Computed values

According to DFT-r2SCAN, Pd4Pt4Al (I4/mmm) has a shear modulus of 61.6 GPa, a modulus of elasticity of 169 GPa, a ν of 0.37, a density ρ of 15.3 g/cm^3, a bulk modulus of 220 GPa and a universal anisotropy index A^U of 0.95.
At the r²SCAN+U level, Sr3Fe2PtO9 (P-3m1) shows a shear modulus of 78.9 GPa, a modulus of elasticity of 203 GPa, a ν of 0.29, a density ρ of 6.60 g/cm^3, a bulk modulus of 158 GPa and a universal anisotropy index A^U of 0.13.